| Crystal | System | Method | Remark | Result |
|---|---|---|---|---|
| F/a-HfO2 at 6.7 F atoms nm⁻² | N atom (bonded to N) of intact adsorbed N2O, surface concentration Γ = 0.84 nm⁻² | PBEsol ΔSCF on r2SCAN+rVV10 geometries | not checked against measurements; one small patch, and a learned potential made the glass; the surface is metastable, as it has a lower form; less sure, as electrons probably drifted into a level that the hole pulls down | ΔBE(N 1s) vs. N bonded to N in N2O(g) -0.46 eV |
| hydroxylated α-cristobalite SiO2(101) (single silanols, 4.9 OH/nm²) | N atom (in C7H20HfN3; bonded to 2 C and Hf; one of 2 alike) of the adsorbed product of the step O-Hf(NEtMe)3* + MeNH2 → O-Hf(NHMe)(NEtMe)2* + HNEtMe (earlier: Hf(NEtMe)4 binds at O-H and loses NEtMe as HNEtMe), surface concentration Γ = 0.61 nm⁻² | PBEsol ΔSCF on r2SCAN+rVV10 geometries | not checked against measurements; the product may have lower forms | N 1s binding energy shift vs. N bound to 2 C and Hf in gaseous TEMAH 0.06 eV |